Computed values

Within PET-OMat-S+D3(BJ) (machine-learned potential), trigonal Sn₄GeS₅Se₅ (space group P3m1) (-1% uniaxial strain parallel to [112̄0]) is found to have a volume of 23.3 Å³ per atom.